compound  space group  system  theory  result
WGe  P2<sub>1</sub>3, #198  substitutional phosphorus on the germanium site, 25% P-doped  PW91  density of states within about 0.4 eV of the Fermi level 0.586 states/eV per atom
WGeSi  I4mm, #107  -  DFT (PBEsol)  density of states within about 0.4 eV of the Fermi level 0.196 states/eV per atom; shear modulus (Hill average) 167.4 GPa; Young's modulus (Hill average) 397.8 GPa; elastic constant C11 385.5 GPa; elastic constant C12 137.1 GPa; elastic constant C13 103.0 GPa